Calculated properties

Calculations on triclinic C6H10ClNO2 (P-1) with HSE06+BSE yield a lowest direct exciton binding energy of 2.428 eV, a lowest bright exciton energy of 5.767 eV and a n at 589 nm including e–h interaction of 1.677.
Calculations on KB2SbO6 (R-3) with HSE06+BSE yield a lowest direct exciton binding energy of 1.601 eV, a lowest bright exciton energy of 4.642 eV and a n at 589 nm including e–h interaction of 1.731.
With HSE06+BSE, we obtain for cubic Li3AsO4 (P-43n) (+3% (001) biaxial strain) a lowest direct exciton binding energy of 1.062 eV, a power reflection coefficient at 589 nm of 7.824 % and a n(589 nm) of 1.777.
With HSE06+BSE, we obtain for monoclinic C7H5P (Pc) (under 1.5 GPa) a lowest direct exciton binding energy of 1.311 eV and a lowest bright exciton energy of 2.561 eV.